Calculated properties

Task: estimate the r2SCAN molecular dynamics result for the recoil ejection of Cl from the surface of hydroxylated monoclinic HfO2(001), with 7.6 bridging OH per nm², then modified (OH replaced by Cl: 0.9 per nm²) (kick along the outward normal to the Cl atom, which has 2 Cl-Hf bonds to the surface and is outermost, 1.06 nm² cell at 0 K) (remark: not checked against measurements; it probably comes clear as an ion, and the cost of making it neutral is counted).
Answer: outward kinetic energy left to the Cl once it has escaped (estimated after a recoil of 6.525 eV) 0.06 eV